reaction Ru(acac)3* → Ru(acac)2* + acac* on Al-terminated RuAl(100) precovered with 1.9 CH3CH(CH2)CH3 per nm², 1.61 nm² cell, acac: acetylacetonate by RPBE//rev-vdW-DF2 (remark: a lower path may have been missed; any barrier to entering the layer is left out; no saddle, and the path may rise further) => energy of the proposed path's top relative to the gas-phase reactant 0.52 eV
gaseous PbF4, name: lead tetrafluoride by binary-encounter-Bethe (BEB) theory on Hartree-Fock orbitals with an ωB97M-V threshold (remark: this method missed its lab check; too low, as an outer core shell is left out) => peak total electron-impact ionization cross section 6.74 Å²
adsorbate-free Rh(111), C atom (in C5H7O2; bonded to 3 H and C; one of 2 alike) of the adsorbed product of the step Cu(acac)2 → Cu(acac)* + acac*, coverage 1.01 per nm² by r²SCAN on r²SCAN+rVV10 geometries (remark: the product may have lower forms) => Bader charge of C (ground state) -0.05 e, Bader charge of C (with the core hole, counting its charge) -1.12 e, adsorbate's gain of Bader electrons with the core hole (which overstates the charge transfer) 0.80, range of the initial-state C 1s shifts over the like atoms (highest less lowest) 0.13 eV
Cu (Fm-3m), Ni-Cl pair (Ni on Cu's site and Cl on Cu's site), 108-site supercell, 3.72 Å apart, on lattice sites 3.57 Å apart, sharing 4 host neighbours by r2SCAN meta-GGA => change in the relaxation volume on pairing 0.0 Å³, largest displacement of a host atom 0.10 Å, Bader charge of Ni -0.08 e, shortest Ni-Cu distance 2.50 Å, displacement of Ni off the lattice site 0.04 Å, Bader charge of Cl -0.61 e
beta-gallium oxide, complex of beryllium at the gallium position and iron at the gallium position, charge -1, spin 5/2, on the Ga site with 4 O at a mean 1.84 Å and the Ga site with 6 O at a mean 2.00 Å, about C1 symmetry, nucleus: O with 3 Ga at 1.87 to 2.08 Å and 1 Fe at 2.13 Å, 2.13 Å from the atom with the most spin by HSE06 hybrid DFT => principal ¹⁷O hyperfine value (smallest in size) -6.78 MHz, principal ¹⁷O hyperfine value (middle in size) -6.84 MHz, principal ¹⁷O hyperfine value (largest in size) -14.3 MHz, core-polarization part of the isotropic ¹⁷O hyperfine coupling 1.70 MHz
Ge(111) with a monolayer of H (one on each outermost Ge atom), etch step (*Ge)Ge(OH)3 + HF(g) → *GeH + GeF(OH)3(g) (HF breaking the last Ge-Ge back bond), 1.25 nm² cell by r²SCAN+rVV10 => length of the new Ge-H bond in the product 1.54 Å
near-interfacial In_i defect in an a-Al$_2$O$_3$/a-InGaZn$_4$O$_7$ stack, 1.6 Å into the amorphous InGaZn4O7 from interface 2, bonded to 5 O at charge +3, bonded to 4 O + 1 Zn at charge +1 by HSE06 hybrid DFT (remark: one site in one model; one charge is only metastable; the glass itself may hold the carrier; includes a wider rearrangement of the stack; the defect moves or rebonds away from this site; not converged with the cell's size; its depth differs with its charge; this method missed its lab check) => transition level above valence band of amorphous Al2O3 (+3/+1) 2.70 eV, transition level below conduction band of amorphous Al2O3 (+3/+1) 2.74 eV
SiO2 on 4H-SiC(1-100), O atom (bonded to 1 C at 1.26 Å and 1 Si at 1.74 Å with an angle of 134°; bonded to the added C; 1.2 Å into the amorphous SiO2 from the interface) at interstitial C (charge 0; 1.1 Å into the amorphous SiO2 from the interface) in a stack by HSE06 ΔSCF (remark: atoms' shifts narrowly missed their lab check; one small model of the interface) => core-level O 1s binding-energy shift (relative to the same atom without the defect) 1.87 eV
diamond cubic Si (Fd-3m), N on Si's site next to interstitial C, net spin 0 μB at charge +1 and 1 μB at charge 0 by DD-r²SCAN (remark: other motions may carry the capture; the carrier changes its orbital on the way; such barriers missed their lab check, and real ones can be far lower) => Marcus capture barrier (electron capture at charge +1) 0.40 eV
bare Ru(0001), one impact of a neutral 35 eV Ar atom, incident along the normal, aimed at a point 0.1 Å from the middle of the widest gap between the top atoms, on a line that passes 1.46 Å from Ru at the top and 1.58 Å from Ru at the top, slab at 0 K by r²SCAN molecular dynamics (remark: one trajectory, not a mean) => kinetic energy of the atoms that stay (at the run's end, after 620 fs) 4.99 eV, gain in potential energy (at the run's end, after 620 fs) 8.46 eV, energy carried off by the damping that stands for the surrounding solid (at the run's end, after 620 fs) 19.21 eV
the reaction Cu(acac)2* → Cu(acac)* + acac* on Al/Cu-terminated θ-CuAl2(101), acac: acetylacetonate by r²SCAN+rVV10//rev-vdW-DF2 (remark: this method puts whole depositions too far uphill) => reaction energy (each species adsorbed separately) -0.52 eV
3C-gallium phosphide, complex of oxygen at the phosphorus position and zinc at the gallium position, charge -1, spin 1/2, about Cs symmetry, nucleus: Ga with 4 P at 2.35 to 2.37 Å, 3.92 Å from the atom with the most spin, mean of 2 alike by DD-PBE0 on HSE06 geometries (remark: this charge is never the stable one) => net spin on the atom (in its Voronoi cell) 0.026 electrons
hafnium carbide (Fm$\bar{3}$m), magnesium diffusion via vacancies, on Hf's site, paired with a vacancy of Hf by optB86b-vdW on r²SCAN geometries (remark: not checked against measurements) => solute-vacancy binding energy (positive if they attract) 1.52 eV
PbZrO3 (Pbam), Cr on Pb's site, on the 4g site with 4 O neighbours at a mean 2.50 Å by r²SCAN with HSE06 band edges (remark: less sure for a partly filled d or f shell; a charge may not be stable; the carriers may be the host's own; the host's gap is unsure; this method missed its lab check) => transition level above valence band (+4/+3) 0.18 eV, transition level below conduction band (+4/+3) 3.67 eV
interface-adjacent H interstitial in the Al$_2$SiO$_5$/GaN(0001) heterostructure, 1.8 Å into the amorphous Al2SiO5 from interface 1, the Ga face, (0001), of GaN against Al2SiO5, bonded to 1 O at charge +1, bonded to 1 Si at charge -1 by HSE06 hybrid DFT (remark: one site in one model; the H stays a proton, with its electrons on the stack's own atoms; this method missed its lab check) => isotropic Ga-69 hyperfine coupling of the atom with the most spin (charge state 0) 2830.2 MHz
layered hexagonal AlN co-doped with 8.33 cat% Ca and 8.33 cat% Zr, held flat, clamped to the wurtzite phase's (0001) plane at +2% biaxial strain, one quasi-random Al40Ca4Zr4N48 cell by DFT-LDA (remark: not checked against measurements) => lattice constant a 3.253 Å, lattice constant c 4.394 Å